## Sr2IrAuIn4 (space group Amm2), neutral In vacancy (12-fold site), 32-atom host supercell
DFT (r2SCAN) results
average displacement of first-nearest-neighbor atoms away from the defect site: -0.030 Å
displacement d_max of the most displaced host atom: 0.305 Å

## BaSn5Te6 (space group C2/m), neutral Te vacancy (site 1 of 2), 36-atom host supercell
DFT (r2SCAN) results
average displacement of first-nearest-neighbor atoms away from the defect site: -0.318 Å
displacement d_max of the most displaced host atom: 0.929 Å